Simulation summary

PBEsol ΔSCF on r2SCAN geometries predicts that Si on In's site next to a vacancy of In in CuAu-I ordered InGaAs2 (space group P-4m2) (In and Ga in alternate (001) planes (the real alloy is mostly random), charge -2, atom: As with 2 Ga at 2.45 Å and 1 In at 2.61 Å, 2.2 Å from the defect) (remark: such values missed their lab check; one k-point can split like atoms by about 0.3 eV) has an As 3d XPS chemical shift relative to the defect-free host of -0.86 eV.